Simulation summary

CaCuSn₂ [Immm], 119Sn Mössbauer spectroscopy by r²SCAN -> mean isomer shift against CaSnO3 or SnO2 2.12 mm/s
CoPt₂Sn₄ [R3̄m], 119Sn Mössbauer spectroscopy by r²SCAN -> mean isomer shift against CaSnO3 or SnO2 1.91 mm/s
SrPtSn₃ [I4mm], 119Sn Mössbauer spectroscopy by r²SCAN -> mean isomer shift against CaSnO3 or SnO2 2.12 mm/s
Sr₂ScAu₃Sn₄ [P4̄m2], 119Sn Mössbauer spectroscopy by r²SCAN -> mean isomer shift against CaSnO3 or SnO2 1.99 mm/s
YMn₆Sn₄Ge₂ [P6/mmm], 119Sn Mössbauer spectroscopy by r²SCAN -> mean isomer shift against CaSnO3 or SnO2 1.98 mm/s
Sn₂OF₂ [C2/m], 119Sn Mössbauer spectroscopy by r²SCAN+rVV10 -> mean isomer shift against CaSnO3 or SnO2 3.14 mm/s
CaSn3Te4 [Cmmm], 119Sn Mössbauer spectrum by r²SCAN+rVV10 -> mean isomer shift against CaSnO3 or SnO2 3.63 mm/s
BaRhPdSn₂ [P4/nmm], 119Sn Mössbauer spectroscopy by r²SCAN -> mean isomer shift against CaSnO3 or SnO2 1.90 mm/s